Computed values

tetragonal Ag₂CoSc₃ (space group P4/mmm) (+2.25% biaxial strain parallel to (001), zero out-of-plane strain) was studied in PBEsol (remark: doubtful), where its energy difference ΔE with respect to the unstrained lattice equals 11.04 meV atom⁻¹.

cubic InMo₄Ti (space group F-43m) was studied in r²SCAN, where its polycrystalline Poisson's ratio ν (Hill average) equals 0.335, its polycrystalline longitudinal sound velocity equals 5.696 km/s, its isotropic aggregate V_S equals 2.841 km/s and its Debye temperature from elastic constants equals 367.9 K.

Within r²SCAN, LaNi2Ge (space group Cmcm) is found to have a volume per atom of 17.9 A^3/atom.

Experiment gives SiC (21R, R3m) at ambient pressure a band gap of 2.86 eV (4.2 K, indirect, exciton gap (exciton binding energy not added)). 21R-silicon carbide (6 GPa) was studied in PBEsol, where its theoretical band gap equals 1.73 eV.

tetragonal BeLi₂Se₄Sn (space group I-4) (1 GPa) was studied in SG4, where its hole effective mass (harmonic mean over directions) equals 0.513 m_e.

Within r²SCAN, SrIrRu (space group Imma) is found to have a theoretical density of 11.11 g/cm^3, a mean nearest-neighbor separation of 2.803 Å, a lattice parameter a of 5.141 Å, a lattice constant b of 5.590 Å, a length of lattice vector c of 7.926 Å and an avg. NN distance at the Ru site (6 neighbors) of 2.686 Å.

C4MnNSe5 (space group C2/c) was studied in r2SCAN+D3(BJ), where its CBM effective mass equals 2.85 m_e.

Within mBEEF, cubic Br₆FeNaRb₂ (space group Fm-3m) (constrained to the Cs₂NaFeBr₆ lattice) is found to have a highest spin magnetic moment among all atomic sites of 3.956 Bohr magnetons.

Li2CuBiS4 (space group I-42m) was studied in HSE06, where its theoretical minimum direct energy gap equals 0.736 eV and its hole effective mass (harmonic mean over directions) equals 0.411 m_e.

Cd3Hg2Se3TeS (space group Cm) was studied in HSE06, where its avg. NN distance at the Hg site (4 neighbors) equals 2.668 Å.

Within MACE-MPA-0 (machine-learned potential), tetragonal CrTi₇ (space group I4/mmm) is found to have a lowest zone-center optical phonon frequency (negative if imaginary) of 38.00 1/cm.

trigonal AsS₂ (space group P-3m1) was studied in LDA, where its K_0 equals 48 GPa.

Experiment gives CaSe (NaCl structure, Fm-3m) a band gap of 3.85 eV (2 K, indirect, X-Gamma). Within B1WC, hexagonal calcium selenide (CaSe) (space group P6₃/mmc) is found to have a theoretical band gap of 3.14 eV.

ZrSnS2Se2 (space group P-3m1) was studied in PET-OMat-S+D3(BJ) (machine-learned potential), where its G_VRH equals 23.07 GPa, its Hill-averaged Young's modulus equals 57.74 GPa, its elastic tensor component C11 equals 121.4 GPa, its elastic tensor component C12 equals 35.20 GPa, its elastic tensor component C13 equals 13.49 GPa and its elastic tensor component C33 equals 39.69 GPa.

PbSr2RhO5 (space group Immm) was studied in r²SCAN (remark: doubtful: the average over energy may be far from the value at the Fermi level itself, and can even change the other way), where its electronic density of states near the Fermi level (within about 0.2 eV) equals 0.358 states/eV per atom.

Within HSE06+D3(BJ), monoclinic S₂Se₃Sn₃Te (space group Cm) (constrained to the W₃Se₃S₂Te lattice) is found to have a theoretical band gap of 0.00 eV.

VRuFe2 (space group P4/mmm) was studied in PBEsol, where its polycrystalline longitudinal sound velocity equals 6.591 km/s, its isotropic aggregate V_S equals 3.578 km/s and its Debye temperature from elastic constants equals 523.9 K.

Within PBEsol, rhombohedral AlAu₂InO₄ (space group R-3m) (remark: without LO-TO splitting) is found to have a highest Γ-point phonon frequency of 692 1/cm.

In5PAs3Sb (space group Imm2) was studied in HSE06, where its CBM effective mass equals 0.02 m_e.

Within OFR2, monoclinic CrN₄NbTi₂ (space group C2/m) (remark: doubtful: it includes the strain energy of another functional's geometry) is found to have a formation enthalpy of -1.44 eV per atom.

In the lab, AlCuSe4Sn (tetragonal) shows a band gap of 1.9 eV. Within HSE06, tetragonal AlCuSe₄Sn (space group I-4) is found to have a theoretical band gap of 1.80 eV.

Within r²SCAN, orthorhombic Mg₆Sc₅Zr₃ (space group Amm2) (Amm2 site ordering, fraction of unlike pairs = 25%) is found to have a formation enthalpy of -0.05 eV per atom.

Within r²SCAN, orthorhombic SnTi₂V (space group Cmcm) (constrained to the Ti₂NbSn lattice) is found to have a mean nearest-neighbor separation of 2.727 Å and an avg. NN distance at the V site (14 neighbors) of 3.028 Å.

Within PBEsol, monoclinic Au₂Ba₂GaLuTe₆ (space group C2/m) is found to have a lowest zone-center optical phonon frequency (negative if imaginary) of 30.32 1/cm.